(100)-oriented orthorhombic Sc5Bi surface (Cmmm, no. 65), 8.9 Å thick by GAM => density of states within about 0.2 eV of the Fermi level 1.906 states/eV per atom